formula & symmetry & system & functional & V/N [A^3/atom] \\
\hline
Al1 B1 P2 & P3m1 & at 10 gigapascals & PBEsol+D3(BJ) & 14.2 \\